the gas-phase electron-impact dissociative ionization e + MoOF → MoO⁺ + F + 2e was studied in r2SCAN-D4//ωB97X-D3(BJ) (remark: not checked against measurements; a ground state's spin is unsure), where its thermochemical onset at 0 K equals 13.67 eV.
the dissociative attachment of a free electron to SiClI3 (gas phase, products SiClI2⁻ and I) was studied in ωB97M-V//ωB97X-D3(BJ) (remark: not checked against measurements), where its thermochemical onset at 0 K equals -0.40 eV.
Within ωB97M-V//ωB97X-D3(BJ), the gas-phase dissociative electron attachment e⁻ + guan → (CH3)2CHNC(N(CH3)2)NC(CH3)2 + H⁻ (parent molecule: the neutral radical of the N,N'-diisopropyl-2-dimethylamidoguanidinato ligand) (remark: not checked against measurements) is found to have a thermochemical onset at 0 K of 0.34 eV.
the gas-phase dissociative ionization e⁻ + Sb(OH) → Sb + OH⁺ + 2 e⁻ was studied in B2GP-PLYP-D3(BJ)//ωB97X-D3(BJ) (remark: not checked against measurements), where its thermochemical onset at 0 K equals 15.96 eV.